DFT results

crystal & symmetry & case & method & density of states N(E) averaged over approximately E$_F$ ± 0.2 eV [states/eV per atom] & maximum spin magnetic moment on a single atom [μ_B] \\
\hline
SrCrF$_6$ (11$\bar{2}$0) & R$\bar{3}$m, No. 166 & thickness t = 10.7 Å & PBEsol & 0.877 & 1.732 \\